Within PBEsol on HSE06 geometries, C on O's site next to Zn on Al's site in alpha-Al2O3 in R-3c (charge -1, spin 1, about C1 symmetry, nucleus: C with 3 Al at 1.91 to 2.07 Å and 1 Zn at 2.14 Å, part of the defect and with the most spin) is found to have an isotropic ¹³C hyperfine coupling a of 29.5 MHz, an axial ¹³C hyperfine coupling b (A∥ = a + 2b) of -31.3 MHz and a net spin on the atom (in its Voronoi cell) of 1.317 electrons.
A free-standing 1.25 nm thick (101) film of IrSi in Pnma (18 atomic layers, both faces Ir-terminated and cut 0.21 Å above the next Si layer) was studied in r2SCAN (remark: not checked against measurements; magnetic here, unlike the bulk, perhaps spuriously), where its excess energy over the bulk crystal (0 K) equals 0.341 eV/atom and its excess energy per nominal surface area (0 K) equals 2.40 J/m².